We ran r2SCAN on La₆CrSn₂S₁₄ (space group #1) and found that its electron eff. mass (14° off the (100) normal) is 4.1 m_e, its electron m* at 11° relative to [011] is 6.2 m_e and its electron m* at 15° relative to [011̄] is 13 m_e.
We ran r2SCAN on LiBF₄ (space group #152) and found that its hole effective mass along c is 44 m_e.